Calculated properties

amorphous Ga-Zn-O with Ga:Zn = 5:1, Ga atom (bonded to 4 O; 3.82 Å from the defect) at an O vacancy (charge 0; the missing O was bonded to 2 Ga and 1 Zn; nearest metals Ga at 1.6 Å, Ga at 1.7 Å, Zn at 2.6 Å, Ga at 3.0 Å and Ga at 3.3 Å); HSE06 on r2SCAN geometries (remark: such values missed their lab check; a learned potential made the glass); quadrupole interaction constant C_Q of the ⁷¹Ga nucleus: 19.1 MHz
amorphous In-Ga oxide (In:Ga = 1:5), Ga atom (bonded to 4 O; 3.71 Å from the defect) (the higher in coupling of 2 such) at interstitial H (charge +1; as a hydroxyl; nearest metals Ga at 2.5 Å, Ga at 2.6 Å, In at 2.8 Å, Ga at 2.8 Å and In at 2.9 Å); LAK on r2SCAN geometries (remark: such values missed their lab check; a learned potential made the glass); quadrupole interaction constant C_Q of the ⁷¹Ga nucleus: 7.8 MHz
amorphous Ga-Zn oxide (Ga:Zn = 1:1), Ga atom (bonded to 5 O at 1.85 to 2.03 Å), defect-free, quenched sample 5; r2SCAN with semicore states (remark: such values missed their lab check; a learned potential made the glass); quadrupole interaction constant C_Q of the ⁷¹Ga nucleus: -16.1 MHz
amorphous Ga-Zn-O with Ga:Zn = 2:1, Ga atom (bonded to 5 O; 2.37 Å from the defect) at interstitial H (charge -1; as a hydroxyl; nearest metals Ga at 2.4 Å, Zn at 2.5 Å, Zn at 2.7 Å, Ga at 3.2 Å and Ga at 3.2 Å); r²SCAN (remark: such values missed their lab check; a learned potential made the glass; metals trap two of the electrons); quadrupole interaction constant C_Q of the ⁷¹Ga nucleus: 9.6 MHz; electric field gradient asymmetry parameter: 0.89
amorphous Ga2O3, Ga atom (bonded to 5 O; 4.00 Å from the defect) at interstitial H (charge +1; as a hydroxyl; nearest metals Ga at 2.4 Å, Ga at 2.5 Å, Ga at 2.7 Å, Ga at 3.0 Å and Ga at 3.5 Å); r²SCAN (remark: such values missed their lab check; a learned potential made the glass; includes a lasting rearrangement of the glass); quadrupole interaction constant C_Q of the ⁷¹Ga nucleus: -22.1 MHz; electric field gradient asymmetry parameter: 0.45
amorphous phase of In-Ga-Zn-O with 1:4:1 cation stoichiometry, Ga atom (bonded to 4 O; 3.68 Å from the defect) at interstitial H (charge -1; as H on metal; nearest metals Ga at 1.6 Å, Zn at 2.4 Å, Ga at 2.8 Å, Zn at 2.9 Å and Ga at 3.0 Å); LAK on r2SCAN geometries (remark: such values missed their lab check; a learned potential made the glass; usually not the lowest form at this charge); quadrupole interaction constant C_Q of the ⁷¹Ga nucleus: 12.4 MHz